DFT results

amorphous InGaZnO4, O atom (bonded to 1 Ga and 2 Zn; 3.25 Å from the defect) at an O vacancy (charge +2; the missing O was bonded to 1 In, 1 Ga and 1 Zn; nearest metals In at 2.2 Å, Ga at 2.4 Å, Zn at 2.7 Å, Zn at 2.8 Å and In at 3.2 Å) by r2SCAN (remark: not checked against measurements; a learned potential made the glass; without the cell's charged background, about 0.2 eV higher per unit of positive charge; with the core hole its sign may differ) → O 1s XPS binding energy shift (initial-state approximation) referenced to the mean of all O sites in the defect-free film 0.06 eV, initial-state ΔBE(O 1s) vs. the same atom without the defect 0.15 eV